ordered PbTe₀.₅S₀.₅ [Imma] was studied in SCAN, where its density of states N(E) averaged over approximately EF ± 0.2 eV equals 0.182 states/eV per atom.
A sheet of GeS (on the lattice of GeSe) was studied in rev-vdW-DF2, where its calculated bandgap energy equals 1.7 eV.